Computed values

Ga8NiSc2 in P4/mmm | r²SCAN | shear modulus 47.2 GPa | Young's modulus 121 GPa | Poisson ratio 0.28 | density 6.56 g/cm³ | hydrostatic bulk modulus 93.1 GPa | universal anisotropy index 0.26
Mn6(PO4)4·H2O in Cc | r2SCAN+U | mean Bader basin volume (Mn) 10.9 Å³ | mean Bader basin volume (H) 2.0 Å³ | mean Bader basin volume (P) 2.8 Å³ | mean Bader basin volume (O) 14.8 Å³
Fe3KF9 in Amm2 | r2SCAN+U | computed least direct gap 0.59 eV
Zr6CN2 in P-31m | r²SCAN | colour CIELAB (L*) 72 | colour CIELAB (a*) 2 | colour CIELAB (b*) 5 | colour CIELAB (C*) 5